DFT results

Task: estimate the DFT-r2SCAN result for CaCo3Si2 (Imma).
Answer: bulk modulus B 145 GPa

Task: estimate the DFT-r2SCAN result for LiCa7Pt24O48 (Cmmm).
Answer: net magnetization 0.01 Bohr magnetons per atom